First-principles data

Wulff shape of polar orthorhombic (Pca21) HfO2, polar axis c, with water at a chemical potential of -1.5 eV from a free molecule's energy at 0 K, built from the faces (001), (010), (011), (100), (101), (110), (111)
functional: r2SCAN+rVV10
remark: not checked against measurements
area share of the (101) faces: 8 %

dissociation of adsorbed HCOOH into adsorbed COOH and H on Mo(110) with 2.3 preadsorbed Cp ligands per nm², lateral cell area: 1.75 nm²
functional: r2SCAN+rVV10//rev-vdW-DF2
remark: the same calculation in rev-vdW-DF2 missed its lab check on clean surfaces' barriers; the clean surface's cell may differ in width
transition-state destabilisation relative to the clean surface, both energies referenced to the gas (positive = less stable): -0.03 eV

Ti on an outer site of S in free-standing monolayer TiS3
functional: HSE06
remark: may be a broken-symmetry spin state; such sites, shapes and spins missed their lab check
net magnetic moment from spin at q = +1: 1 μB
net magnetic moment from spin at q = -1: 1 μB

regular Si-Si bond with added 2 H near the interface of Si4O5N2 on Si(001), d_int = 1.0 Å (in Si, from interface #1)
functional: HSE06
remark: one site in one model; not checked against measurements
defect passivation energy with chemical potentials set by H₂ molecules (Fermi energy at Si midgap, negative if exothermic): -0.03 eV

the transition state of the gas-phase ligand exchange WOCl4 + SiH2I2 → WOCl3I + SiH2ClI, singlet path
functional: ωB97X-D3(BJ)
magnitude of ν_imag: 122 cm⁻¹
Hirshfeld partial charge summed over the first reactant's atoms: -0.05 e

isolated system of one neutral hydrogen atom and one neutral fluorine atom, most stable electronic state found, E = 0 for the dissociated atoms
functional: scalar-relativistic LDA
remark: not checked against measurements
interaction energy at a separation of 0.6 Å: 0.915 eV
interaction energy at a separation of 0.7 Å: -4.199 eV
interaction energy at a separation of 0.8 Å: -6.327 eV

gallium(III) nitride, Ni at the Ga position (Ni_Ga), neutral defect with 3 unpaired electrons, directionally averaged
functional: PBEsol (partly with r2SCAN force constants) + T-matrix and Boltzmann transport
remark: the same calculation in r2SCAN missed its lab check; leaves out scattering by the defect's spin or reorientation
lattice thermal conductivity at 300 K for a defect concentration of 1 × 10¹⁷ cm⁻³: 224 W/m-K
phonon heat conductivity for 1 × 10¹⁸ defects per cubic centimetre at 300 K: 224 W/m-K
phononic thermal conductivity at 300 K with 1 × 10¹⁹ defects per cubic centimetre: 221 W/m-K
lattice contribution to the thermal conductivity at 300 K with 1 × 10²⁰ defects per cm³: 195 W/m-K
κ_lat(300 K) at a defect concentration of 1×10²¹ cm⁻³: 120 W/m-K

MoOCl₄* + SiH₃* -> MoOCl₃* + SiH₃Cl* on Si-terminated tetragonal MoSi₂ (112)
functional: harmonic transition-state theory on rev-vdW-DF2
remark: this method missed its lab check on barriers; the path may rise further; only an estimate, as no saddle converged
log10 k_b (s⁻¹ per site, unit coverages) at 300 °C: 5.6

ruthenium monosilicide in Pm3̄m, freestanding 0.21 nm (110) film, thickness of 1 atomic plane
functional: r²SCAN
remark: this method missed its lab check on elements' work functions; magnetic here, unlike the bulk, perhaps spuriously
electron work function: 4.66 eV

SF₆ adsorbed on the hydroxylated (101̄0) surface of wurtzite ZnO carrying 3.0 terminal OH, 3.0 bridging OH and 3.0 H₂O per nm², 0.75 intact molecules per nm²
functional: rev-vdW-DF2//r2SCAN+rVV10
remark: not checked against measurements
adsorption energy (negative if bound): -0.22 eV

amorphous InGaZnO4 (cooled at 270 K/ps), In atom (bonded to 5 O; 3.69 Å from the defect) at an O vacancy (charge +2; the missing O was bonded to 1 In, 1 Ga and 1 Zn; nearest metals In at 2.6 Å, Zn at 2.7 Å, Zn at 2.8 Å, Ga at 2.9 Å and In at 3.1 Å)
functional: r²SCAN
remark: not checked against measurements; a learned potential made the glass; includes a lasting rearrangement of the glass; without the cell's charged background, about 0.2 eV higher per unit of positive charge; with the core hole its sign may differ
initial-state contribution to the In 1s binding energy shift from the average over In atoms in the defect-free film: 0.19 eV
change in the atom's initial-state In 1s binding energy on introducing the defect: -0.08 eV

an O vacancy near the interface of nitrided SiO2 on the polar faces of 4H-SiC, 5.5 Å into the amorphous SiO2 from interface 1, the Si face, (0001), of 4H-SiC against nitrided SiO2, at a site bonded to 2 Si, Fermi level at the VBM of 4H-SiC, against O2 molecules
functional: HISS
remark: one site in one model; not checked against measurements
E^f (q = 0): 6.24 eV